Calculated properties

Task: estimate the r2SCAN+rVV10 with HSE06 band edges result for chlorine on the sulfur site in NbS3 (niobium trisulphide) (P21/c, no. 14) (reduced coordinates (0.13, 0.07, 0.92), position 4e).
Answer: E_ZPL (hole capture, initial charge -1) 0.67 eV, d_FC (hole capture, initial charge state -1) 0.15 eV, mean energy of the phonons coupled to hole capture by a centre of charge -1 23 meV, lower bound to the Huang-Rhys S factor for hole capture at a centre in charge state -1 6.9, classical activation barrier to radiationless hole capture at a centre of charge -1 0.43 eV and peak photon energy emitted if hole capture by the -1 charge state is radiative 0.52 eV

Q: What does r²SCAN give for a (100)-oriented Ni3P-type Ta3Ge surface (Ta-terminated, with Ta and Ge beneath and, on the other side, Ta-terminated, with Ta and TaGe beneath)?
A: The mean surface energy γ is 2.64 J/m^2 and the tensile surface stress averaged over both faces and all in-plane directions is 1.0 N/m.

Q: What does r2SCAN with HSE06 band edges give for nitrogen on the sulfur site in Y2CaS4 (Pnma, no. 62) (on the 4c site with fractional coordinates (0.47, 0.25, 0.12))?
A: The no. of unpaired e⁻ (charge +2) is 1, the no. of unpaired e⁻ (charge +1) is 0.00, the no. of unpaired e⁻ (charge 0) is 1 and the no. of unpaired e⁻ (charge -1) is 0.00.

Task: estimate the HSE06 result for chlorine on the tellurium site paired with a zinc vacancy in zinc-blende ZnTe.
Answer: binding energy E_b (positive if bound) for p-type limit, E_F = E_v 0.71 eV, binding energy E_b (positive if bound) for E_F = E_v + E_g/2 1.19 eV and binding energy E_b (positive if bound) for neutral pair from neutral constituents 2.88 eV

Task: estimate the r2SCAN+U result for the (11-1) surface of Co3AsO8 (C2/m) (ending in CoAsO4 over 2 O, from the bulk band edges).
Answer: conduction band minimum below the vacuum level 5.66 eV

Q: What does HSE06 give for Se vacancy in AgCd2InSe4 (I-42m) (remark: further charges may be stable)?
A: The (2+/0) level relative to the valence band maximum is 0.68 eV and the (2+/0) level's depth below the conduction band minimum is 0.52 eV.

Q: What does r2SCAN+U give for the (100) surface of LuVO3 (Pnma) (ending in 2 O over Lu)?
A: The mean tensile surface stress (τ_11 + τ_22)/2 is 0.2 N/m.

Task: estimate the r²SCAN result for a (001) slab of Y2WO6 (yttrium oxytungstate) (P212121, no. 19) (terminated by 2 O, with O beneath, from the bulk band edges).
Answer: ionization potential (IP) 8.19 eV

Q: What does r²SCAN give for a dilute solid solution of aluminum in Mo4ZrSc (F-43m, no. 216) (remark: it replaces Mo)?
A: The heat of solution ΔH_sol at the solubility limit is 0.69 eV and the misfit volume ΔV is -0.2 Å³ per solute atom.

Task: estimate the r2SCAN+rVV10 with HSE06 band edges result for an oxygen vacancy in C17H17ClN2O3 (P-1, no. 2) (2i Wyckoff site with reduced coordinates (0.36, 0.1, 0.65)) (remark: Its formation energy is below zero at every Fermi level, so either the crystal takes up this defect in bulk, or a competing phase that would limit it isn't listed).
Answer: (0/-) level relative to the valence band maximum 2.90 eV, (0/-) level's depth below the conduction band minimum 0.58 eV, (-/2-) level relative to the valence band maximum 3.45 eV and (-/2-) level's depth below the conduction band minimum 0.03 eV

Task: estimate the r2SCAN with HSE06 band edges result for a hydrogen interstitial defect in Y4Si2O7S3 (I41/amd, no. 141) (at the chemical potential limit most favorable to the defect).
Answer: E_form at the VBM (q = +1) -0.56 eV and E_form at the VBM (q = -1) 3.91 eV

Q: What does r²SCAN give for a neutral nickel vacancy in AlNiHf (P-62m, no. 189) (Wyckoff position 1a at (0, 0, 0), Ni-rich limit)?
A: The formation energy E_f is 1.74 eV.

Task: estimate the r2SCAN with HSE06 band edges result for chlorine on the oxygen site in Bi2O6S (C2/c, no. 15) (Wyck. 8f, x/a = 0.25, y/b = 0.47, z/c = 0.62).
Answer: free-to-bound emission linewidth at room temperature (hole capture in charge state 0) 0.63 eV

Task: estimate the HSE06 result for the (10-1) surface of C12H14N2NiO4 (C2/c) (ending in half a plane of H over 0.5 H (out of C2H), half a plane of H, half a plane of N, half a plane of C, half a plane of CH, half a plane of H, half a plane of H, H, H, half a plane of CH, half a plane of C, half a plane of N, half a plane of H, C2H0.5 (out of C2H), O, half a plane of H and O, from the bulk band edges).
Answer: ionization potential (IP) 6.50 eV

Task: estimate the r2SCAN+rVV10 with HSE06 band edges result for interstitial sulfur in orpiment (arsenious sulfide) (at the chemical potential limit most favorable to the defect).
Answer: E_form at the VBM (q = +2) -0.09 eV, E_form at the VBM (q = +1) 0.60 eV, E_form at the VBM (q = 0) 1.04 eV, E_form at the VBM (q = -1) 3.77 eV and E_form at the VBM (q = -2) 5.12 eV

Task: estimate the r2SCAN with HSE06 band edges result for bromine on the selenium site in CuLaSe2 (P21/c, no. 14) (4e site at (0.41, 0.11, 0.72), most favorable growth conditions for the defect) (remark: further charges may be stable).
Answer: E_form at the VBM (q = +1) 0.03 eV, E_form at the VBM (q = 0) 1.74 eV and E_form at the VBM (q = -1) 3.69 eV

Task: estimate the r²SCAN result for a neutral magnesium vacancy in karrooite (magnesium dititanate) (Mg-rich limit).
Answer: Δμ_tot 0.0 Bohr magnetons

Task: estimate the r2SCAN with HSE06 band edges result for erbium on the silver site in MgAg2SiSe3S (Cm, no. 8) (remark: further charges may be stable; 4f levels left out).
Answer: (2+/0) level relative to the valence band maximum 1.23 eV and (2+/0) level's depth below the conduction band minimum 0.68 eV

Task: estimate the r²SCAN result for Pd and Y on each other's sites in YPd3S4 (Pm-3n) (charge: 0) (remark: ends as another defect, in which an exchanged atom lies far from the site that it was given).
Answer: defect formation energy E_form of a closely spaced antisite pair 2.47 eV

Q: What does HSE06 give for a tin-on-antimony antisite in chalcopyrite SnMgSb2?
A: The (0/-) level relative to the valence band maximum is 0.43 eV and the (0/-) level's depth below the conduction band minimum is 0.59 eV.

Q: What does HSE06 give for a (130)-oriented Sr3P4 surface (Fdd2, no. 43) (P-terminated, with 3 P beneath, from the bulk band edges)?
A: The conduction band minimum below the vacuum level is 2.57 eV.

Task: estimate the r²SCAN result for a (001)-oriented Zr9S2 surface (I41/amd, no. 141) (terminated by a half layer of Zr, with 4 S beneath).
Answer: WF 3.67 eV

Q: What does r2SCAN with HSE06 band edges give for La on Ca's site in CaSc2TiO6 (R3) (remark: further charges may be stable)?
A: The free-to-bound emission linewidth at room temperature (hole capture in charge state 0) is 0.65 eV.

Task: estimate the r2SCAN+rVV10 result for a neutral sulfur vacancy in GaYBa2S5 (P-1, no. 2) (under S-rich conditions, 2i site with fractional coordinates -0.01, 0.24, 0.49).
Answer: formation energy without structural relaxation 3.34 eV and Δμ_tot 0.0 Bohr magnetons